Computed values

Calculations on the aqueous equilibrium [Zn(C2H3O2)(H2O)5]⁺ ⇌ [Zn(C2H3O2)(OH)(H2O)3] + H2O + H⁺ (ligand, in any protonation state: acetate) with r²SCAN-D4/SMD//B3LYP-D4 with 12 explicit outer waters (remark: the same calculation in ωB97M-V/SMD missed its lab check; the method's mean absolute error on like measurements is 2.6 log units) yield a pK_a at 25 °C of 6.1.

Calculations on the aqueous equilibrium [GeF2(OH)3]⁻ + H2O ⇌ [GeF2(OH)4]²⁻ + H⁺ with ωB97M-V/SMD//B3LYP-D4 with no outer waters and a literature proton hydration energy (remark: this method missed its lab check; the method's mean absolute error on like measurements is 4.1 log units) yield a pK_a at 25 °C of 16.5 and a standard Gibbs free energy change for the reaction at 25 °C of 94.3 kJ/mol.

With PBE0-D3(BJ)/SMD//B3LYP-D4 with no outer waters and a literature proton hydration energy, we obtain for the aqueous equilibrium [Ni(C6H5O7)(H2O)3]⁻ ⇌ [Ni(C6H5O7)(OH)(H2O)2]²⁻ + H⁺ (ligand, in any protonation state: citrate) (remark: the same calculation in ωB97M-V/SMD missed its lab check; the method's mean absolute error on like measurements is 4.1 log units) a pK_a at 25 °C of 16.1.

With r²SCAN-D4/SMD//B3LYP-D4 with no outer waters and a literature proton hydration energy, we obtain for FeF$_2$(H$_2$O)$_4$(aq) = FeF$_2$(OH)(H$_2$O)⁻ + 2 H$_2$O + H⁺ (remark: the same calculation in ωB97M-V/SMD missed its lab check; the method's mean absolute error on like measurements is 4.0 log units) a pK_a at 25 °C of 14.6.